1. diantimony tritelluride in R-3m, sheet, 3 layers: PBEsol+D3(BJ) ionization potential (IP) 4.44 eV
2. NbW2S6 in Cm: rVV10 cell volume per atom 18.9 Å3/atom
3. ZrSSe in P3m1, sheet, 2 layers: PET-OMAD-S+D3(BJ) (machine-learned potential) cleavage energy E_cl 0.74 J/m^2
4. NbWO4 in Cm, sheet, 2 layers: PBE+D3(BJ) electronic DOS in a window of about ±0.2 eV centered on the Fermi energy 0.338 states/eV per atom
5. Si2GeO6 in C2: HSE06 computed largest E_g near the Fermi energy 6.482 eV, computed ε(lowest unoccupied) − ε(highest occupied) 6.482 eV
6. orthorhombic copper diselenide, (100) slab, 10.0 Å film: PBE electron work function 4.94 eV
7. O1-lithium titanium disulfide, (10-10) slab, 14.7 Å film: r²SCAN electronic DOS in a window of about ±0.2 eV centered on the Fermi energy 0.507 states/eV per atom
8. PtNi2CuAl6 in P3m1, (11-20) surface, 8.2 Å film: r2SCAN+rVV10 (remark: doubtful: it includes the strain energy of another functional's geometry) surface formation energy 1.80 J/m^2